Calculations on a neutral N vacancy defect in Hf1 N2 U1 (I41/amd) (N-rich chemical potentials) with r2SCAN yield a formation energy of 4.09 eV.
Calculations on a neutral Cu vacancy in LuCuS2 (Pnma) (Cu-rich) with r2SCAN yield a formation energy of 0.52 eV.
Calculations on a neutral O vacancy defect in Bi5 O12 Ru2 (C2/m) (O-rich chemical potentials) with r2SCAN yield a formation energy of 1.97 eV.
With r2SCAN, we obtain for a neutral O vacancy in ScGaO3 (P63cm) (O-rich) a formation energy of 4.76 eV.